| formula | case | method | remark | result |
|---|---|---|---|---|
| MeOH adsorbed on bare TiN(111), ending in Ti | coverage 1.08 per nm², intact | rev-vdW-DF2 | at best metastable, as a reacted form is lower in r2SCAN+rVV10 | shortest O_ads–Ti_surf bond distance 2.30 angstrom |
| SiMe3(OH) adsorbed on bare C54-TiSi2(001) | coverage 0.64 per nm², intact | rev-vdW-DF2 | the thin slab distorts; the surface is metastable, as it has a lower form | shortest O_ads–Ti_surf bond distance 2.15 angstrom |
| acetylacetone (enol) adsorbed on bare anatase TiO2(101) | coverage 0.86 per nm², intact | r2SCAN+rVV10 | - | shortest O_ads–Ti_surf bond distance 2.19 angstrom; largest-magnitude change in O-H bond length on adsorption (signed) -0.027 angstrom; largest-magnitude change in C-O bond length on adsorption (signed) 0.016 angstrom; largest change in d(C–C) from the free to the adsorbed molecule -0.015 angstrom |